{"formula": "Gd2O3", "sg": "C2/m", "xc": "ωB97X", "maximum local spin moment [μ_B]": 6.831}
{"formula": "Ba2LaAg6", "sg": "P6/mmm", "case": "(10-10) surface plane, 7.2 Å film", "xc": "GGA-PBEsol", "electron work function [eV]": 2.9}
{"formula": "GaAl3N2As2", "sg": "P3m1", "case": "neutral V_{As} (next to 4 Al), 32-atom cell, from the pure elements", "xc": "r²SCAN", "energy of formation [eV]": 2.2}
{"formula": "Fe3Ga2", "case": "thin film exposing the (10-11) face, about 8 Å thick, with Mo for the outermost Fe", "xc": "GGA-PBEsol", "magnetic moment per atom [Bohr magnetons per atom]": 0.5}
{"formula": "Pb3Sn2S2Se3", "sg": "R3m", "case": "(11-20) surface plane, 8.4 Å film", "xc": "GGA-PBEsol", "remark": "doubtful: the cells may differ in a second way, such as a distortion that only some of them made, so their differences needn't come from the stated change", "EA [eV]": 3.6}
{"formula": "V4Pd5", "sg": "I4/mmm", "xc": "HISS", "calculated Eg [eV]": 0.0}
{"formula": "rock-salt scandium monoselenide", "case": "Bi_{Sc}, 1 in 16", "xc": "HSE", "remark": "doubtful: it includes the strain energy of another functional's geometry", "ΔE_sub [eV]": 5.6}
{"formula": "FePt2Au", "sg": "P4/mmm", "case": "(110) surface plane, 5.9 Å film", "xc": "GGA-PBEsol", "magnetic moment per atom [Bohr magnetons per atom]": 1.0}
{"formula": "Fe7GaAl4", "sg": "P-3m1", "case": "(10-10) surface, 3.5 Å film", "xc": "DFT-LDA", "electron work function [eV]": 4.2}
{"formula": "L12 ZrAl3", "sg": "Pm-3m", "case": "Nb substituting for Zr, 1 in 8", "xc": "SevenNet-0 (machine-learned potential)", "ΔE_sub [eV]": 0.3}
{"formula": "BaSrPtGe", "sg": "R3m", "case": "(11-20) surface plane, 4.4 Å film", "xc": "HSE12s", "electron work function [eV]": 2.8}
{"formula": "Ir2CoGe4", "sg": "C2/m", "xc": "GGA-PBEsol", "frequency of the lowest Γ-point optical mode (negative values denote imaginary frequencies) [cm-1]": 96.50}
{"formula": "Ga4AlAs2Sb3", "sg": "Cm", "case": "Se_{Sb} (site 3 of 3), 1 in 9", "xc": "DFT-LDA", "remark": "doubtful: it includes the strain energy of another functional's geometry", "ΔE_sub [eV]": -0.1}
{"formula": "RhCo5Ni2", "sg": "Pmmn", "xc": "GGA-PBEsol", "DOS near EF (about ±0.4 eV) [states/eV per atom]": 0.971, "spin polarization near the Fermi level [%]": -42.12, "G_Hill [GPa]": 113.2, "aggregate Young's modulus Y (VRH) [GPa]": 293.7, "maximum local spin moment [μ_B]": 1.791, "isotropic Poisson ratio (VRH)": 0.298}
{"formula": "Y3ScO6", "sg": "R-3", "xc": "HSE", "calculated largest gap near EF [eV]": 6.217, "calculated E_LUMO − E_HOMO [eV]": 6.217}
{"formula": "V8Sn", "sg": "I4/mmm", "case": "(101) surface plane, 5.8 Å film", "xc": "N12", "electron work function [eV]": 3.5}
{"formula": "Sc2FeSi2", "sg": "C2/m", "case": "(010) surface plane, 5.9 Å film", "xc": "HISS", "remark": "doubtful", "electron work function [eV]": 4.0}
{"formula": "W4Te3Se9", "sg": "P1", "xc": "HSE", "DOS near EF (about ±0.4 eV) [states/eV per atom]": 0.307}
{"formula": "K2MnCl6 (potassium hexachloromanganate(IV))", "sg": "Fm-3m", "xc": "GGA-PBEsol", "me* [m0]": 0.76}
{"formula": "Ba4PBr5", "sg": "Immm", "xc": "MACE-MPA-0+D3(BJ) (machine-learned potential)", "G_Hill [GPa]": 11.56, "aggregate Young's modulus Y (VRH) [GPa]": 29.91, "maximum zone-centre vibrational frequency of the computational cell [cm-1]": 202.4, "isotropic Poisson ratio (VRH)": 0.294, "polycrystalline longitudinal sound velocity [km s⁻¹]": 3.062, "transverse acoustic velocity vT in polycrystalline form [km s⁻¹]": 1.655}
{"formula": "La3TiAlS7", "sg": "P6_3", "xc": "GGA-PBEsol", "E_f [eV/atom]": -1.9}
{"formula": "Sr2CN2F2", "sg": "P-3m1", "case": "(11-20) surface plane, 10.0 Å film", "xc": "HISS", "calculated Eg [eV]": 4.2}
{"formula": "Li2MgI4", "sg": "Cmmm", "case": "neutral I_{Mg}, 42-atom cell, from the pure elements", "xc": "AM05", "remark": "doubtful: it includes the strain energy of another functional's geometry", "energy of formation [eV]": 5.0}
{"formula": "NaPdTl2F6", "sg": "I4/mmm", "xc": "HSE", "DOS near EF (about ±0.4 eV) [states/eV per atom]": 0.270}